{"compound": "gas-phase conversion of Al(CH3)2Cl to Al(SiH3)(CH3)Cl via silylation by Si2H6 with release of SiH3CH3", "method": "transition-state theory with Eckart tunneling on PBE0-D3(BJ)//ωB97X-D3(BJ)", "remark": "not checked against measurements", "log10 of the rate constant in cm³ molecule⁻¹ s⁻¹ (100 °C, high-pressure limit)": -32.5, "log10 of the rate constant in cm³ molecule⁻¹ s⁻¹ (200 °C, high-pressure limit)": -28.9, "log10 of the rate constant in cm³ molecule⁻¹ s⁻¹ (300 °C, high-pressure limit)": -26.5, "log10 of the rate constant in cm³ molecule⁻¹ s⁻¹ (400 °C, high-pressure limit)": -24.7}
{"compound": "otherwise H-covered GaN(0001)-2×2 with N adatoms", "system": "reaction NH2* + H* → NH3(g) (recombinative desorption) at an adatom and the nearest rest atom (N-H and Ga-NH2), 1.05 nm² cell", "method": "ωB97M-V//r²SCAN+rVV10", "remark": "not checked against measurements", "reaction energy (to the separated products) [eV]": 3.35, "reaction energy (to the adsorbed products, before desorption) [eV]": 1.78, "desorption energy of the gaseous product [eV]": 1.57}